Calculated properties

Task: estimate the r2SCAN result for ordered In$_{0.5}$Ga$_{0.5}$AlO$_{3}$ (Cm) (+0.75% shear strain between [001] and [010]).
Answer: electron effective mass 0.32 electron masses

Task: estimate the WC result for GaAlO3 (R3c) (at 10 GPa).
Answer: electron effective mass 0.35 electron masses

Q: What does PBEsol give for SrPbHf$_{2}$O$_{6}$ (P4/mmm) (remark: doubtful)?
A: The electron effective mass is 0.46 electron masses.

Q: What does LDA give for GaY$_{2}$BN$_{4}$ (P3m1)?
A: The electron effective mass is 0.16 electron masses.

Q: What does r2SCAN give for GaAl2B2N5 (R3m)?
A: The electron effective mass is 0.40 electron masses.

Q: What does MS2 give for a sheet of WTe$_{2}$?
A: The electron effective mass is 0.30 electron masses.

Task: estimate the GLLB-SC result for ZrO2 (P42/nmc).
Answer: electron effective mass 1.02 electron masses

Q: What does PBE give for PbCdF4 (P4/mmm) (-1.5% uniaxial strain along [110])?
A: The electron effective mass is 0.49 electron masses.

Q: What does PBEsol give for GeSi$_{2}$ (Cm) (remark: doubtful: the gap is so narrow that the bands may be inverted)?
A: The electron effective mass is 0.24 electron masses.

Q: What does r2SCAN give for SrBi2Ta2O9 (I4/mmm) (-3% biaxial strain in the (001) plane, other dimensions held)?
A: The electron effective mass is 0.43 electron masses.

Q: What does r2SCAN give for ordered Mg$_{0.375}$Cd$_{0.375}$Zn$_{0.25}$O (Pmm2) (-3% biaxial strain in the (001) plane)?
A: The electron effective mass is 0.25 electron masses.

Task: estimate the r2SCAN result for Al$_{6}$PAs$_{3}$Sb$_{2}$ (P3m1).
Answer: electron effective mass 0.17 electron masses

Task: estimate the LDA result for NiPtF$_{6}$ (R-3) (+1.5% biaxial strain in the (0001) plane, other dimensions held) (remark: doubtful).
Answer: electron effective mass 7.05 electron masses

Q: What does WC give for ordered Ge$_{0.2}$Si$_{0.8}$C (R3m) (on the lattice of SnSi4C5)?
A: The electron effective mass is 0.31 electron masses.

Q: What does PBE give for Li$_{2}$Co$_{3}$NbO$_{8}$ (P6$_{3}$mc) (+2.4% uniaxial strain along [11-20]) (remark: doubtful)?
A: The electron effective mass is 4.75 electron masses.

Task: estimate the r2SCAN result for In$_{2}$S$_{3}$ (Cc).
Answer: electron effective mass 0.24 electron masses

Q: What does SCAN give for Hf$_{2}$ZrO$_{6}$ (P-3m1)?
A: The electron effective mass is 1.06 electron masses.

Task: estimate the PBEsol result for ordered Zr$_{0.5}$Ti$_{0.5}$O$_{2}$ (C2/m) (-1.5% biaxial strain in the (001) plane, other dimensions held).
Answer: electron effective mass 0.71 electron masses

Task: estimate the PBEsol result for ordered Mg$_{0.5}$Zn$_{0.5}$Se (R-3m) (remark: doubtful: the gap is so narrow that the bands may be inverted).
Answer: electron effective mass 0.21 electron masses

Q: What does PBE+D3(BJ) give for GaS (P-6m2)?
A: The electron effective mass is 0.47 electron masses.

Q: What does LDA give for Hf$_{2}$ZrSnO$_{8}$ (Amm2)?
A: The electron effective mass is 0.63 electron masses.

In the lab, CuAlS2 (I-42d) shows an electron mass of 0.12 m_e (single crystal, exciton reflectivity analysis).
Q: What does PBE+D3(BJ) give for chalcopyrite CuAlS$_{2}$?
A: The electron effective mass is 0.20 electron masses.

Q: What does r2SCAN give for Pb$_{2}$NiWO$_{6}$ (Fm-3m) (+2% uniaxial strain along [001], other dimensions held) (remark: doubtful)?
A: The electron effective mass is 2.07 electron masses.

Task: estimate the PBE result for Sc2InAlN4 (P2/m) (+2.25% uniaxial strain along [001], other dimensions held).
Answer: electron effective mass 0.53 electron masses